DFT results

Calculations on TiNi2 (P63/mmc) with DFT (PBEsol) yield a C33 of 353.4 GPa, a C44 of 43.63 GPa, an isotropic Poisson ratio (VRH) of 0.341, a longitudinal acoustic velocity (polycrystalline average) of 6.292 km/s, a vt (polycrystal) of 3.091 km/s and a θD from the mean sound velocity of 450.4 K. With optB88-vdW, we obtain for the (1 1 0) face of HfNbMnCo (F-43m) (8.7 Å slab) (remark: doubtful: it includes the strain energy of another functional's geometry) a surface energy per unit area of 2.56 J m⁻². Calculations on NbTa5W3 (Imm2) with TPSS (remark: doubtful: it includes the strain energy of another functional's geometry) yield a ΔE_mix vs. I4/mmm NbW8 and I4/mmm NbTa8 of -50.24 meV atom⁻¹. Calculations on the (1 0 0) face of chromium diphosphide (C2/m) (17.6 Å slab) with DFT (LDA) (remark: doubtful: it includes the strain energy of another functional's geometry) yield a surface energy per unit area of 1.81 J m⁻². With hybrid DFT (HSE06), we obtain for Sr4SnPbS6 (C2) (remark: doubtful: it includes the strain energy of another functional's geometry) a ΔE_mix vs. C2/c Sr2SnS3 and C2/c Sr2PbS3 of 0.098 meV atom⁻¹. Calculations on a neutral W-on-V antisite (site 2 of 6) in V14WMo (Cmmm) (32-atom cell) with DFT (PBEsol) yield an electronic density of states near the Fermi level (within about 0.4 eV) of 1.394 states/eV per atom. Calculations on BaAu3Si (I4mm) with DFT (PBEsol) yield a lowest optical phonon frequency at Γ (imaginary shown as negative) of 15.53 cm-1. With HLE17, we obtain for Te substituting for I (site 1 of 2) in NbBr2I2 (Immm) (1 in 16) a total spin magnetic moment of the cell of 0.990 Bohr magnetons and a maximum spin magnetic moment on a single atom of 0.544 Bohr magnetons. Calculations on a neutral sulfur vacancy (next to 3 Ta) in TaWS4 (P-6m2) (24-site supercell, all Δμ = 0 relative to the elemental phases) with PET-OMAD-S (machine-learned potential) (remark: doubtful: it includes the strain energy of another functional's geometry) yield an E_form of 3.09 eV. With TASK, we obtain for LaZr8 (I4/mmm) an electronic density of states near the Fermi level (within about 0.2 eV) of 1.253 states/eV per atom. With r2SCAN+D3(BJ), we obtain for a neutral tellurium-on-titanium antisite (next to 6 Se) in ordered Hf0.6Ti0.4Se1.8Te0.2 (P3m1) (45-site supercell, all Δμ = 0 relative to the elemental phases) an E_form of 3.87 eV. Calculations on ordered Al2SiSe0.5S0.5 (I-4) with MS-PBEl yield a hole effective mass (harmonic mean over directions) of 0.631 mₑ and a ΔE_mix vs. I-42d Al2SiS and I-42d Al2SiSe of 3.302 meV atom⁻¹. Calculations on the (110) surface of ScHfIrPd (F-43m) (11.5 Å film) with HISS+SOC yield an electronic density of states near the Fermi level (within about 0.2 eV) of 0.450 states/eV per atom. Calculations on PdPtSb2 (P-3m1) with rMS-RPBEl yield an electronic density of states near the Fermi level (within about 0.4 eV) of 0.495 states/eV per atom. With rVV10, we obtain for a freestanding sheet of HfZrSnS6 (R3) (1-layer slab) a formation energy per atom of -1.16 eV per atom. With DFT (r2SCAN), we obtain for a neutral tellurium-on-arsenic antisite in Sc3As2Te (I4/mmm) (30 atoms per supercell) an avg. 1NN radial relaxation around the defect (+ outward, − inward) of 0.177 Å and a largest displacement of a host atom of 0.278 Å.